Calculated properties

Compound & Symmetry & Functional & Maximum atomic-sphere spin moment excluding 4f moments [μ_B] \\
\hline
Tm2Cu(SO4)2(TeO3)2 & P-1 & r2SCAN+U & 0.72 \\